First-principles data

compound  system  theory  remark  result
TiN(111) capped with a complete F layer in place of the next N layer  reaction Ru(dmbd)(CO)3 → Ru(dmbd)(CO)2* + CO (Ru(dmbd)(CO)3 = tricarbonyl(2,3-dimethylbutadiene)ruthenium), simulation cell cross-section 0.93 nm²  optB88-vdW//r2SCAN+rVV10  r2SCAN+rVV10 missed its lab check on barriers; a higher saddle may lie on the way  activation energy from the adsorbed state 1.62 eV; transition-state energy referenced to the reactants at infinite separation 0.91 eV
α-cristobalite SiO2(101) slab terminated with chlorine at 4.9 atoms/nm²  reaction RuCp2 → Ru(C5H5)* + C5H5* (opening one of the surface's Si-O bonds; RuCp2 = bis(cyclopentadienyl)ruthenium), simulation cell cross-section 1.63 nm²  HSE06-D3(BJ)//r2SCAN+rVV10  r2SCAN+rVV10 missed its lab check on barriers; other bonds change too  activation energy from the adsorbed state 5.91 eV; transition-state energy referenced to the reactants at infinite separation 5.37 eV
clean Cu(111)  reaction TiI4 → TiI3* + I*, simulation cell cross-section 0.88 nm²  optB88-vdW//r2SCAN+rVV10  r2SCAN+rVV10 missed its lab check on barriers  activation energy from the adsorbed state 0.16 eV; transition-state energy referenced to the reactants at infinite separation -2.04 eV
amorphous HfO2 slab terminated by 6.7 F per nm²  reaction Ru(dmbd)(CO)3 → Ru(dmbd)(CO)2* + CO (Ru(dmbd)(CO)3 = tricarbonyl(2,3-dimethylbutadiene)ruthenium), simulation cell cross-section 1.19 nm²  optB88-vdW//r2SCAN+rVV10  r2SCAN+rVV10 missed its lab check on barriers; one patch of a glass that a learned potential made; the slab has a lower form  activation energy from the adsorbed state 1.24 eV; transition-state energy referenced to the reactants at infinite separation 0.02 eV
model native oxide of Mo: a-MoO3, 4.1 OH nm⁻²  reaction C2H5O* + H2 → EtOH + H* at a full inhibitor layer of ethanol (bound by EtOH + OH* → C2H5O* + H2O; 3.4 per nm²), simulation cell cross-section 1.46 nm²  HSE06-D3(BJ)//r2SCAN+rVV10  r2SCAN+rVV10 missed its lab check on layers' densities and losses; one patch of a glass that a learned potential made  activation energy from the adsorbed state 1.67 eV; transition-state energy referenced to the reactants at infinite separation 1.52 eV; reaction energy with the products still adsorbed, referenced to the separated reactants 1.45 eV; ΔE_rxn (separated reactants → separated products) 1.57 eV; desorption energy E_des of the gas-phase product 0.13 eV
bare Ru(0001)  reaction MoO2(acac)2 → MoO(acac)2* + O* (MoO2(acac)2 = bis(acetylacetonato)dioxomolybdenum), 1.57 nm² cell  optB88-vdW//r2SCAN+rVV10  r2SCAN+rVV10 missed its lab check on barriers; a bond of the adsorbed molecule is much longer than in the gas; an unconfirmed saddle  activation energy from the adsorbed state 0.18 eV
beta-Si3N4 (0001) with 6.0 OH and 6.0 NH groups per nm²  reaction N-H* + Ru(C6H6)(chd) → N-Ru(chd)(C6H6·H)* (Ru(C6H6)(chd) = (benzene)(1,3-cyclohexadiene)ruthenium), simulation cell cross-section 1.50 nm²  ωB97M-V//r2SCAN+rVV10  r2SCAN+rVV10 missed its lab check on barriers; a lower path may exist; a structure isn't fully relaxed; other bonds change too; the saddle may be that of another motion; the slab has a lower form  activation energy from the adsorbed state 3.44 eV; transition-state energy referenced to the reactants at infinite separation 2.57 eV
Si0.5Ge0.5(100)-(2×1), with one H on each dimer atom  reaction Si-H* + SiCl4 → Si-Cl* + SiHCl3, 1.22 nm² cell  HSE06-D3(BJ)//r2SCAN+rVV10  r2SCAN+rVV10 missed its lab check on barriers; one random arrangement of the alloy  activation energy from the adsorbed state 1.51 eV; transition-state energy referenced to the reactants at infinite separation 1.03 eV
Si(100)-(2×1), with one OH and one H on each dimer, and every OH on the same side of the row  reaction O-H* + RuCp2 → O-Ru(C5H5)* + CpH (RuCp2 = bis(cyclopentadienyl)ruthenium), 1.18 nm² cell  ωB97M-V//r2SCAN+rVV10  r2SCAN+rVV10 missed its lab check on barriers  activation energy from the adsorbed state 2.61 eV; transition-state energy referenced to the reactants at infinite separation 1.70 eV
clean Mo(110)  reaction MoO2Cl2 → MoO2Cl2* (between the inhibitors) at a full inhibitor layer of hexanethiol (bound by HexSH → C6H13S* + ½ H2; 5.9 per nm²), less one molecule per cell,, simulation cell cross-section 1.54 nm²  rev-vdW-DF2//r2SCAN+rVV10  not checked against measurements; the adsorbed precursor is ionized, so this holds only at about one per cell; the inhibitors move aside, over an unknown barrier; the reference layer relaxed to a lower form; the top may be a constrained point on the way into the layer  activation energy from the adsorbed state 0.71 eV
OH-terminated amorphous Ta2O5 (4.7 OH per nm²) carrying O-Ru(C5H5)* formed via O-H* + RuCp2 → O-Ru(C5H5)* + CpH  reaction Ru(C5H5)* + H2 → RuH(C5H5)* + H* (with that H on an atom that held the fragment), simulation cell cross-section 1.27 nm²  ωB97M-V//r2SCAN+rVV10  not checked against measurements; a bond of the adsorbed molecule is much longer than in the gas; one patch of a glass that a learned potential made; the adsorbed and transition states count from slightly different forms of the surface; the slab has a lower form  activation energy from the adsorbed state 1.33 eV
clean W(110)  reaction Hf(NMe2)4 → C8H23HfN4* + H* (by C-H scission; Hf(NMe2)4 = tetrakis(dimethylamido)hafnium) at a full inhibitor layer of (dimethylamino)dimethyl(octyl)silane (bound by SiMe2(nOct)(NMe2) → SiC11H26N* + CH3*; 1.3 per nm²), simulation cell cross-section 1.48 nm²  rev-vdW-DF2//r2SCAN+rVV10  not checked against measurements; its electronic state is in doubt  activation energy from the adsorbed state 1.09 eV; reaction energy with the products still adsorbed, referenced to the separated reactants -0.27 eV